DFT results

PBEsol run on trigonal Ti6In2O (P-3m1) finished: heat of formation = -0.81 eV atom⁻¹
r2SCAN run on rhombohedral MgZnPbMnO6 (R3) (remark: doubtful: it includes the strain energy of another functional's geometry) finished: heat of formation = -1.77 eV atom⁻¹
SevenNet-l3i5 (machine-learned potential) run on rock salt PbTe finished: heat of formation = -0.42 eV atom⁻¹ [measured: formation enthalpy = -69.5 kJ/mol]
PBEsol run on FeAsSe (P21/c) finished: heat of formation = -0.42 eV atom⁻¹
r2SCAN+SOC run on tetragonal CdZn4SSe4 (I-4m2) (remark: doubtful: it includes the strain energy of another functional's geometry) finished: heat of formation = -0.84 eV atom⁻¹
r2SCAN run on K2ZrF6 (C2/c) finished: heat of formation = -3.70 eV atom⁻¹
PBEsol run on monoclinic Li2SiS3 (Cc) finished: heat of formation = -1.08 eV atom⁻¹
PET-OMat-S (machine-learned potential) run on Ba2HgAsSb (P21/m) finished: heat of formation = -0.83 eV atom⁻¹
LDA run on monoclinic Sc4Se3STe2 (Cm) (remark: doubtful: it includes the strain energy of another functional's geometry) finished: heat of formation = -1.63 eV atom⁻¹
optB88-vdW run on NbWSe4 (Pmma) finished: heat of formation = -0.72 eV atom⁻¹
r2SCAN+D4 run on monoclinic InSb5Te9 (Cm) (remark: doubtful: it includes the strain energy of another functional's geometry) finished: heat of formation = -0.17 eV atom⁻¹
PBEsol run on rhombohedral Rh2AgSn4 (R-3m) finished: heat of formation = -0.33 eV atom⁻¹
vdW-DF run on Ti6HfCN6 (R3m) (remark: doubtful: it includes the strain energy of another functional's geometry) finished: heat of formation = -1.77 eV atom⁻¹
PBEsol run on orthorhombic La3YPtCu3 (Pmm2) finished: heat of formation = -0.40 eV atom⁻¹
HSE06 run on rhombohedral Pb2In3GaO8 (R-3m) finished: heat of formation = -1.49 eV atom⁻¹
PBEsol run on tetragonal Cs2RuO2Cl4 (I4/mmm) finished: heat of formation = -1.33 eV atom⁻¹